- K2ZnSn2Se6 [#130]: r2SCAN with spin–orbit coupling VB spin splitting 0.00 meV, VB spin-splitting coefficient α 0.00 eV Å, magnitude of the conduction-band spin splitting 0.00 meV, conduction-band spin-splitting coefficient α 0.00 eV Å